When NbVO4 (space group No. 14) is calculated with r2SCAN+U, the bulk elastic modulus is 219 GPa.
We ran HSE06 on NaY15In15AsO48 (space group No. 1) and found that its formation energy is -2.54 eV/atom.
We ran r2SCAN+rVV10 on VTc2As (space group No. 225) and found that its bulk elastic modulus is 264 GPa.
When ordered Mn2Ga0.5Al0.5C (space group No. 187) is calculated with r2SCAN, the energy cost of the most favourable interchange of two atoms of different species is 0.01 eV.